Calculated properties

CpNiNO/AlI3/H2 thermal ALD of NiAl on Al/Ni-terminated NiAl(110) (doses: 10 Pa for 2 s then 100 Pa for 10 s then 100 Pa for 10 s, with 5 s purges) was studied in a mean-field microkinetic model on rev-vdW-DF2 (worse than guessing on published processes) (remark: this model missed its lab check; the model has no sink for the precursor's carbon, so any that stays limits growth; saturation is unsure, as dense layers rebuild the surface; no growth of NiAl, with solid Al2O3 favoured; that may be false, as this functional puts deposition too far uphill), where its net growth per cycle (GPC) of Al at 200 °C equals 0.00 atoms/nm² and its net growth per cycle (GPC) of Ni at 200 °C equals 0.00 atoms/nm².